DFT results

| Crystal | Case | Functional | Remark | Smallest-magnitude principal component of A(²⁷Al) [MHz] | Principal ²⁷Al hyperfine coupling of second-largest magnitude [MHz] | Aluminum-27 A-tensor principal value with the largest magnitude [MHz] |
|---|---|---|---|---|---|---|
| α-Al2O3 | Mg-Y pair (Mg_Al–Y_Al), charge +1, spin 1, about C1 symmetry, nucleus: Al with 6 O at 1.80 to 2.13 Å, 2.13 Å from the atom with the most spin | HSE06 | the isotropic part lacks core polarization | -12.0 | -12.2 | -12.8 |